Calculated properties

Compound  Symmetry  Theory  Result
Pd2Pt2P  Ccc2  DFT-r2SCAN  dNN(Pt–P) 2.34 Å; dNN(Pd–P) 2.36 Å
Y2RhP  Amm2  DFT-r2SCAN  dNN(Rh–P) 2.70 Å; dNN(Y–P) 2.89 Å; dNN(Y–Rh) 2.89 Å